Calculated properties

Crystal	Space group	Functional	Remark	Result
MoSi2-type FeAl2	I4/mmm	r²SCAN	-	largest atomic moment 0.91 μB; magnetisation 0.00 T; size of the spin polarisation at Fermi level 0.00 %; lead of parallel spins over the best other order -17 meV per magnetic atom
tetragonal nickel hafnium oxide (NiHf2O6)	#139	r²SCAN+U	the magnetic order is undecided	largest atomic moment 1.90 μB; magnetisation 0.27 T; size of the spin polarisation at Fermi level 82 %; lead of parallel spins over the best other order 0.0 meV per magnetic atom
cubic Co2Pd3 intermetallic	#213	r²SCAN	-	formation energy 0.01 eV per atom
cubic lanthanum tungsten oxide (LaW4O12)	#229	r²SCAN	-	shear modulus 129.4 GPa; Young's modulus 330 GPa